Simulation summary

PBE predicts that ZrWN₂ in P6̄m2 has a formation energy from the elements of -0.76 eV per atom.
PBEsol predicts that Fe2CoAu in Pmmm has a formation energy from the elements of 0.11 eV per atom.
PBE+D3 predicts that Mg2Hg2ZnTe5 in Cm (remark: doubtful: it includes the strain energy of another functional's geometry) has a formation energy from the elements of -0.44 eV per atom.
PBE gives a 2D slab of PdTa₂S₃Se₃ a formation energy from the elements of -0.77 eV per atom.